{"compound": "BaAgCuS2", "space_group": "Cmme", "method": "BEEF-vdW", "enthalpy of formation [eV atom⁻¹]": -0.99}
{"compound": "TaNbMoP3", "space_group": "No. 8", "system": "(010) face, film thickness 9.8 Å", "method": "HSE03+SOC", "D(E) averaged from about 0.2 eV below to about 0.2 eV above EF [states/eV per atom]": 0.472}
{"compound": "isoferroplatinum (FePt3)", "system": "Rh-on-Fe substitution, sublattice concentration 1/8", "method": "PET-OMat-S (machine-learned potential)", "remark": "not the ground state", "energy of substitution [eV]": 0.94}
{"compound": "Pb8Se5S", "space_group": "No. 12", "method": "SevenNet-l3i5 (machine-learned potential)", "atomic volume [Å3/atom]": 31.0}
{"compound": "TaV2 Laves phase", "space_group": "No. 227", "method": "HSEsol", "D(E) averaged from about 0.4 eV below to about 0.4 eV above EF [states/eV per atom]": 1.070}
{"compound": "Rb2PdF2Cl2", "space_group": "No. 25", "method": "hybrid DFT (HSE06)", "remark": "doubtful", "calculated maximum gap around the Fermi energy [eV]": 3.497}
{"compound": "Cs2AuBr7", "space_group": "No. 139", "method": "BLYP", "remark": "doubtful", "hole eff. mass (directional harmonic avg.) [m0]": 0.982}
{"compound": "Cs2HgF6", "space_group": "No. 225", "method": "DFT (r2SCAN)", "atomic volume [Å3/atom]": 20.9}